Calculated properties

compound; space group; theory; remark; energy of mixing from ScP and YP in the Fm-3m structure [meV/atom]
YSc3P4; No. 221; HSE06; doubtful: it includes the strain energy of another functional's geometry; 41.76